* trigonal ordered In0.5Ga0.5P (No. 156), neutral P-on-Ga antisite defect (site 1 of 3), 36-atom supercell: DFT-PBE mean outward relaxation of the nearest neighbours around the defect 0.026 angstrom, maximum displacement of a host atom from its unrelaxed position 0.138 angstrom
* orthorhombic Cu2O3Sr (No. 59): WC DOS within ~0.4 eV of E_F 0.316 states/eV per atom
* ordered GaTe0.125Se0.375S0.5, free-standing 2D crystal: DFT (r2SCAN) enthalpy of mixing from the two-dimensional end members Ga2SeS and Ga2TeS of the same structure type 3.253 meV/atom
* MnSb2Se4 (P-1), neutral Sb interstitial, 28-atom cell: DFT (LDA) (remark: not the ground state; doubtful: the cell, or its vacuum, may be too small for this result) DOS within ~0.4 eV of E_F 0.167 states/eV per atom, DOS spin polarization near E_F 64.45 %